Calculated properties

Calculations on Hf1 Nb1 S1 Se1 Te2 (P1) with LDA (remark: doubtful: it includes the strain energy of another functional's geometry) yield a ΔE_mix vs. Cm HfNbSe2Te2 and Cm HfNbS2Te2 of 2.067 meV per atom. Calculations on ordered HfNbSe1.5S0.5Te2 (P1) with vdW-DF3-opt1 (remark: doubtful: it includes the strain energy of another functional's geometry) yield a ΔE_mix vs. Cm HfNbSe2Te2 and Cm HfNbS2Te2 of 3.993 meV per atom.